First-principles data

r²SCAN predicts that CaCd2Ag2 [I4/mmm] (on the lattice of CaAu2Ag2) has a density of electronic states g(E) within roughly 0.2 eV on either side of the Fermi level of 0.437 states/eV per atom, a polarization-averaged intraband plasma energy of 6.570 eV, a Drude plasma frequency for light polarized in the basal plane of 6.414 eV, a ħω_p,c of 6.870 eV, a ρ_0λ averaged over transport directions of 10.78 10⁻¹⁶ Ω m² and an in-plane ρ_0 × λ (⊥ c) of 11.15 10⁻¹⁶ Ω m².
GGA-PBEsol predicts that Y4ZnAl3 [P4/mmm] has a density of electronic states g(E) within roughly 0.2 eV on either side of the Fermi level of 0.483 states/eV per atom, a modulus of rigidity (Hill average) of 41.35 GPa, a Young's modulus (Voigt–Reuss–Hill average) of 103.3 GPa, an elastic stiffness c11 of 142.9 GPa, an elastic stiffness c12 of 6.16 GPa and an elastic stiffness c13 of 55.82 GPa.